Q: What does ωB97M-V/SMD//B3LYP-D4 give for the first transition state in the aqueous cleavage of the Si-O bond of Si(OH)3-OAl(OH)2(H2O) (a cluster model of a silicate of Al) by HF (3 further explicit waters, etchant at 1 mol/L, associative path; at this point: Si-F forms and 2 H transfers)?
A: The Si-O WBO (bond to leaving group) is 0.75, the central Si atomic charge (IAO) is 1.89 e, the net atomic charge of the leaving O from IAO population analysis is -1.07 e and the Wiberg bond index (WBI) for the incipient Si–F bond is 0.36.

Task: estimate the ωB97M-V/SMD//B3LYP-D4 result for the second transition state in the aqueous cleavage of the Si-O bond of SiF3-OB(OH)2 (a cluster model of borosilicate glass) by acid hydrolysis with H3O⁺ (3 further explicit waters, etchant at 1 mol/L, associative path; at this point: Si-O forms).
Answer: Si-O WBO (bond to leaving group) 0.66, central Si atomic charge (IAO) 2.05 e, net atomic charge of the leaving O from IAO population analysis -0.87 e and Wiberg bond index (WBI) for the incipient Si–O bond 0.05

Task: estimate the ωB97M-V/SMD//B3LYP-D4 result for the fourth transition state in the aqueous cleavage of the Si-O bond of SiF2-O in the ring SiF2O(SiH2O)2 (a cluster model of strained SiO2) by HF2⁻ (3 further explicit waters, etchant at 1 mol/L, associative path; at this point: Si-O breaks and H transfer).
Answer: Si-O WBO (bond to leaving group) 0.16, central Si atomic charge (IAO) 1.97 e and net atomic charge of the leaving O from IAO population analysis -0.89 e

Q: What does ωB97M-V/SMD//B3LYP-D4 give for the intermediate in the aqueous cleavage of the Si-O bond of Si(OH)2(O⁻)-OSiH3 (a cluster model of SiO2 in an alkali) by water (3 further explicit waters, in pure water, associative path; at this point: adduct)?
A: The Si-O WBO (bond to leaving group) is 0.54, the central Si atomic charge (IAO) is 1.86 e and the net atomic charge of the leaving O from IAO population analysis is -1.05 e.

Q: What does ωB97M-V/SMD//B3LYP-D4 give for the second transition state in the aqueous cleavage of the Si-O bond of Si(OSi(OH)3)2(OH)-OSi(OH)3 (a cluster model of SiO2) by HF2⁻ (3 further explicit waters, etchant at 1 mol/L, associative path; at this point: Si-O breaks and H transfer)?
A: The Si-O WBO (bond to leaving group) is 0.39, the central Si atomic charge (IAO) is 1.93 e and the net atomic charge of the leaving O from IAO population analysis is -0.92 e.

Task: estimate the ωB97M-V/SMD//B3LYP-D4 result for the second intermediate in the aqueous cleavage of the Si-O bond of SiF3-OAs(OH)2 (a cluster model of arsenic-doped oxide) by water (3 further explicit waters, in pure water, associative path; at this point: adduct).
Answer: Si-O WBO (bond to leaving group) 0.69, central Si atomic charge (IAO) 1.98 e and net atomic charge of the leaving O from IAO population analysis -0.96 e

Task: estimate the ωB97M-V/SMD//B3LYP-D4 result for the first intermediate in the aqueous cleavage of the Si-O bond of Si(OSiH3)F2-OSiH3 (a cluster model of SiO2) by HF (2 further explicit waters, etchant at 1 mol/L, associative path; at this point: adduct).
Answer: Si-O WBO (bond to leaving group) 0.66, central Si atomic charge (IAO) 2.00 e and net atomic charge of the leaving O from IAO population analysis -1.01 e

Q: What does ωB97M-V/SMD//B3LYP-D4 give for the first transition state in the aqueous cleavage of the Si-O bond of Si(OH)2-O in the ring Si(OH)2O(SiH2O) (a cluster model of strained SiO2) by F⁻ (3 further explicit waters, etchant at 1 mol/L, associative path; at this point: Si-F forms)?
A: The Si-O WBO (bond to leaving group) is 0.64, the central Si atomic charge (IAO) is 1.90 e, the net atomic charge of the leaving O from IAO population analysis is -1.04 e and the Wiberg bond index (WBI) for the incipient Si–F bond is 0.12.